DFT results

Task: estimate the r²SCAN molecular dynamics result for one impact of a neutral 50 eV Ar atom on bare Cu(111) (incident at 75° from the normal, on a line that passes 1.76 Å from Cu at the top and 1.16 Å from Cu at the top, slab at 0 K, at the moment of the greatest force on the projectile) (remark: one trajectory, not a mean).
Answer: total force on the impinging particle 14.2 eV/Å, distance between the projectile and the nearest Cu atom 1.75 Å, vertical distance of the projectile below the host's top atom (negative above it) -1.67 Å and projectile KE 45.26 eV

Task: estimate the r²SCAN molecular dynamics result for one impact of a neutral 50 eV Ar atom on isolated h-BN monolayer (incident at 75° from the normal, on a line that passes 1.75 Å from N at the top and 1.78 Å from B at the top, slab at 0 K, at the moment of the greatest force on the projectile) (remark: one trajectory, not a mean).
Answer: total force on the impinging particle 9.2 eV/Å, distance between the projectile and the nearest N atom 2.09 Å, vertical distance of the projectile below the host's top atom (negative above it) -1.99 Å and projectile KE 46.38 eV

Task: estimate the r²SCAN molecular dynamics result for one impact of a neutral 25 eV Xe atom on surface obtained by adding 10.2 Cl atoms per nm² to pristine Si(100) with tilted dimers in p(2×2) order (along the normal, straight-in line passing 1.55 Å from Cl (z = −0.7 Å) and 1.81 Å from Cl (z = −1.9 Å), z from the top, slab at 0 K, when the projectile feels its largest force) (remark: one trajectory, not a mean).
Answer: total force on the impinging particle 10.9 eV/Å, distance between the projectile and the nearest Cl atom 2.29 Å, vertical distance of the projectile below the host's top atom (negative above it) -0.54 Å and projectile KE 18.66 eV

Task: estimate the r²SCAN molecular dynamics result for one impact of a neutral 25 eV N atom on clean m-HfO$_2$($\bar{1}$11) (at normal incidence, lateral offsets 0.80 Å from O (1.2 Å down from the top) and 1.59 Å from Hf (1.2 Å down from the top), surface at 0 K, at F$_{max}$ on the projectile) (remark: one trajectory, not a mean).
Answer: total force on the impinging particle 37.6 eV/Å, distance between the projectile and the nearest O atom 1.03 Å and vertical distance of the projectile below the host's top atom (negative above it) 0.66 Å

Task: estimate the r²SCAN molecular dynamics result for one impact of a neutral 5 eV Cl atom on rearranged form of amorphous Si3N4 with NH2 and NH (incident along the normal, aimed at a point 0.1 Å from the highest Si atom, on a line that passes 0.60 Å from H 0.7 Å above the top and 0.66 Å from N at the top, slab at 0 K, at the moment of the greatest force on the projectile) (remark: one trajectory, not a mean; a learned potential made the glass).
Answer: total force on the impinging particle 5.4 eV/Å, distance between the projectile and the nearest Si atom 1.94 Å and vertical distance of the projectile below the host's top atom (negative above it) -0.21 Å

Task: estimate the r²SCAN molecular dynamics result for one impact of a neutral 25 eV Ar atom on bare amorphous InGaZnO4 (incident along the normal, aimed at a point 0.1 Å from the middle of the widest gap between the top atoms, on a line that passes 1.13 Å from O 1.8 Å below the top and 1.83 Å from Zn 2.4 Å below the top, slab at 0 K, at the moment of the greatest force on the projectile) (remark: one trajectory, not a mean; a learned potential made the glass).
Answer: total force on the impinging particle 19.0 eV/Å, distance between the projectile and the nearest In atom 1.89 Å and vertical distance of the projectile below the host's top atom (negative above it) 3.08 Å